Computed values

Compound; Symmetry; System; Functional; Result
AlAs; F-43m; As knock-on, 17.2 eV PKA bonded to 4 Al, 144-atom supercell, 0 K, recoil along [0.75 0.4 1], 54° from the direction to a bonded neighbor, impact parameter 1.4 Å relative to the As atom 3.8 Å ahead, single trajectory; r2SCAN molecular dynamics; "final number of aluminum vacancies (V_Al) 0.00; final number of arsenic vacancies (V_As) 1; final count of defect atoms (interstitials + shifted atoms + antisites) 2; number of same-species replacements 0.00; distance between the initial and final positions of the primary knock-on atom (PKA) 5.6 angstrom"
AlF3; -; F knock-on, α-AlF3 structure, PKA bonded to 2 Al, 176-atom cell, T = 0 K, PKA direction [0.76 0.24 -1 0.91], 28° off the closest bond direction, path passing 0.7 Å from the F atom 5.0 Å downstream, one run with E_PKA = 46.9 eV; r2SCAN molecular dynamics; "final number of aluminum vacancies (V_Al) 0.00; final number of fluorine vacancies (V_F) 1; final count of defect atoms (interstitials + shifted atoms + antisites) 2; number of same-species replacements 0.00; distance between the initial and final positions of the primary knock-on atom (PKA) 4.0 angstrom"